First-principles data

4H-SiC, B_i defect, net spin 0 μB at charge +3 and 1 μB at charge +2, in a metastable form at charge +2
functional: HISS
remark: such values missed their lab check
reorganisation energy λ for q = +3, starting at the q = +2 equilibrium geometry: 1.01 eV

SiF3* -> SiF2* + F* on IrSi(011) with Si termination, in the b < a < c setting
functional: r2SCAN+rVV10//rev-vdW-DF2
remark: not checked against measurements
reaction energy with each species adsorbed separately: -0.55 eV

interstitial Ir impurity in carbon-doped silicon oxide (SiCOH) with 2 CH3 per 3 Si, Fermi level at mid-gap
functional: PBEsol on r2SCAN geometries
remark: not checked against measurements; the glass is a bond-switching model
energetically favoured charge state: 0.00 e

amorphous InGaZnO4, O vacancy (charge +1; the missing O was bonded to 1 In, 1 Ga and 2 Zn; nearest metals Ga at 1.8 Å, Zn at 2.1 Å, Zn at 2.1 Å, In at 2.7 Å and In at 3.2 Å)
functional: LAK on r2SCAN geometries
remark: not checked against measurements; a learned potential made the glass; this form is never the stable one in HSE06
second-moment width √M2 of the full In, Ga and H ESR hyperfine envelope: 49.7 mT
overall ESR hyperfine broadening from In, Ga and H nuclei (standard deviation σ, single dominant nucleus excluded): 7.8 mT
spin participation ratio (as a fraction of a cell of about 170 atoms): 0.053

reaction 3 Al(CH3CH(CH2)CH3)3(g) + TaCp(CO)4(g) → Al3Ta(s) + CpH(g) + 4 CH3CH(CH3)CH3(g) + 5 CH3C(CH2)CH3(g) + 4 CO(g)
functional: ωB97M(2) with measured sublimation enthalpies and rev-vdW-DF2's formation energy of the solid
remark: the same calculation in ωB97M-V missed its lab check
ΔHr at 298 K: 2.73 eV

amorphous SiO2, reaction Si-O + CH3OH → Si-OCH3 + H-O of one molecule with one Si-O bond, mean over 3 typical bonds
functional: PBE0-D3(BJ) on r2SCAN+rVV10 geometries
remark: the same calculation in r2SCAN+rVV10 missed its lab check on reaction energies; a learned potential made the glass
ΔE_rxn (vs. free molecule + empty glass, negative = favourable): 0.68 eV

beta-Si3N4, (v_N + H_i) complex, charge +1, spin 1/2, on the N site with 3 Si at a mean 1.73 Å, about Cs symmetry, nucleus: H with 1 Si at 1.54 Å, part of the defect, 2.18 Å from the atom with the most spin
functional: r2SCAN on HSE06 geometries
remark: this charge is never the stable one
isotropic component of the ¹H hyperfine tensor: 65.7 MHz
axial component b of the ¹H hyperfine tensor (with A∥ = a + 2b): 23.6 MHz
site spin magnetisation (Voronoi-cell integration): 0.205 electrons

solid Ga(hmds)2(C7H13N)H (C7H13N has SMILES C1CN2CCC1CC2), molecular crystal, space group P-1, 2 formula units per primitive cell
functional: r2SCAN-D4//rev-vdW-DF2
remark: the same calculation in rev-vdW-DF2 missed its lab check on differences between like compounds
E_sub (no ZPE or thermal corrections): 130.8 kJ/mol
molar enthalpy of sublimation at T = 298 K, taken as the electronic sublimation energy minus 2RT: 125.8 kJ/mol
static sublimation energy (D4 dispersion term only): 92.9 kJ/mol

Al3Cu2 [P-3m1, trigonal], v_Al defect, site of multiplicity 1 and symmetry -3m.
functional: PBEsol + dilute-defect thermodynamics with r2SCAN vibrations
remark: the same calculation in r2SCAN missed its lab check on diffusion in compounds
log10 ceq (per lattice site) at 400 °C, stoichiometric composition: -5.2
log10 of the equilibrium defect site fraction (per lattice site) at 400 °C, 0.2 at.% Al excess: -5.2
log10 of the equilibrium defect site fraction (per lattice site) at 400 °C, 0.2 at.% Cu excess: -5.2

first transition state in the aqueous cleavage of the Si-H bond of Si(OSiH3)3-H (a cluster model of silicon's native oxide) by water (helped by F⁻), 3 further explicit waters, etchant at 1 mol/L, associative path; at this point: Si-O forms and H transfer
functional: B3LYP-D4/C-PCM
r(Si–H_leaving): 1.471 Å
magnitude of the imaginary wavenumber: 111 cm⁻¹
forming Si–O bond distance: 1.961 Å
angle θ between the incipient bond and the bond to the leaving group (LG): 82 degrees

monoclinic HfO2 [P21/c, monoclinic], Ti_Hf defect, net spin 1 μB at charge +1 and 0 μB at charge 0
functional: DD-r2SCAN
remark: from an extrapolated curve; such values missed their lab check
reorganisation energy λ for q = +1, starting at the q = 0 equilibrium geometry: 1.29 eV
Huang–Rhys factor in charge state +1, starting from the geometry of charge state 0: 36

wurtzite AlN, (O_N + v_Al) complex, charge -2, atom: O with 3 Al at 1.81 to 1.82 Å, part of the defect
functional: r2SCAN ΔSCF
remark: such values missed their lab check
O 1s binding energy minus that of oxygen substituting for nitrogen in charge state +1: -2.51 eV
initial-state O 1s binding-energy shift with respect to the O_N defect with charge +1: -2.82 eV
core-hole screening contribution to the O 1s binding-energy shift with respect to substitutional O_N with charge +1: 0.31 eV